Q: What does LDA on r2SCAN+rVV10 geometries give for a substrate-free ZrO2 film 8 cation layers thick, cut parallel to the (110) plane of the tetragonal P42/nmc crystal (indexed on a 3.6 × 3.6 × 5.2 Å cell, in-plane lattice relaxed, with areas as cut, bare) (remark: not checked against measurements)?
A: The E_surf (mean of both faces) is 1.8 J/m², the energy measured from that of the bulk P21/c monoclinic structure is 435.0 meV per cation, the E(parent bulk) − E(monoclinic P21/c bulk) is 54.7 meV per cation and the absolute difference in E_vac between the top and bottom surfaces is 0.01 eV.

Q: What does r2SCAN+rVV10 give for an m-Hf0.5Zr0.5O2 (111) slab in vacuum (P21/c, 5 cation layers) (Hf and Zr in alternate planes, with 6 H2O taken up on each face per 49 Å² cell) (remark: this method missed its lab check)?
A: The E_surf (mean of both faces, relative to the crystal and free H2O at 0 K) is -0.7 J/m² and the ΔE per adsorbed H2O with respect to the clean film (negative when adsorption is favored) is -1.180 eV.

Task: estimate the HSE06 on r2SCAN+rVV10 geometries result for a free-standing (110) film of 3 cation layers cut from polar orthorhombic (Pmn21) HfO2 (indexed on a 3.4 × 5.1 × 3.8 Å cell, bare) (remark: not checked against measurements).
Answer: E_surf (mean of both faces) 1.3 J/m², energy measured from that of the bulk P21/c monoclinic structure 762.6 meV per cation, E(parent bulk) − E(monoclinic P21/c bulk) 135.6 meV per cation and absolute difference in E_vac between the top and bottom surfaces 0.00 eV